rev-vdW-DF2 predicts that a neutral yttrium antisite on the aluminum site in YSc2AlN4 (C2/m) (32-atom simulation cell) has a calculated largest energy gap near the Fermi level of 0.256 eV and a calculated gap between the highest occupied and lowest unoccupied levels of 0.256 eV.